Simulation summary

We ran r²SCAN on Hf₆FeRu₅ (space group Immm) and found that its formation energy is -0.73 eV per atom.
We ran r²SCAN on FeCo₃Pt₄ (space group Pmma) and found that its formation energy is -0.20 eV per atom.
When BaIrAl₂ (space group R-3m) is calculated with r²SCAN, the formation energy is -0.65 eV per atom.
We ran r²SCAN+U on Li₄CrSnO₆ (space group C2) and found that its formation energy is -2.16 eV per atom.
When Cs2KGaH6 (space group Fm-3m) is calculated with r²SCAN, the formation energy is -0.23 eV per atom.
When SnSbSe₄ (space group C2/m) is calculated with r²SCAN+rVV10, the formation energy is -0.31 eV per atom.
We ran r²SCAN+rVV10 on Pt(NH₃)₂(OH)Cl·H₂O (space group P2₁/c) and found that its formation energy is -0.68 eV per atom.
When ordered BaTe₀.₇₅Se₀.₂₅ (space group Pmmm) is calculated with r²SCAN+rVV10, the formation energy is -2.17 eV per atom.